Simulation summary

| formula | symmetry | system | functional | remark | result |
|---|---|---|---|---|---|
| monoclinic HfO2 | P21/c | Be on Hf's site, net spin 0 μB at charge 0 and 1 μB at charge -1, in a metastable form at charge -1 | DD-r2SCAN | it has rearranged away from the named sites; the same atoms are lower as another defect; one charge is never the lowest (negative U) | transition level above valence band (0/-1) 2.10 eV; transition level below conduction band (0/-1) 4.48 eV |
| IGZO | P2/m | complex of Al incorporated on the Ga sublattice and an O vacancy defect, with its cations ordered, on the O site with 2 Ga + 2 Zn neighbours at a mean 1.99 Å, net spin 1 μB at charge +1 and 0 μB at charge 0, in a metastable form at charge +1 | HISS | one charge is never the lowest (negative U); the pair isn't bound at some charges; this method missed its lab check | transition level above valence band (+1/0) 2.87 eV; transition level below conduction band (+1/0) 1.17 eV |
| polar orthorhombic zirconium oxide | - | As incorporated on the O sublattice, on the 4a site with 3 Zr + 1 O neighbours at a mean 2.23 Å | DD-RSH-CAM | this method missed its lab check | transition level above valence band (+3/+1) 3.33 eV; transition level below conduction band (+3/+1) 3.14 eV; transition level above valence band (+1/-1) 3.90 eV; transition level below conduction band (+1/-1) 2.56 eV |
| substitutional defect Zr_W in an unsupported 2H-WTe2 sheet one monolayer thick | - | - | r2SCAN+rVV10 with spin–orbit coupling | such values missed their lab check | transition level above valence band (0/-1) 0.35 eV; transition level below conduction band (0/-1) 0.51 eV; transition level relative to the vacuum level (0/-1) -4.24 eV; transition level above valence band (-1/-2) 0.93 eV; transition level below conduction band (-1/-2) -0.08 eV; transition level relative to the vacuum level (-1/-2) -3.66 eV |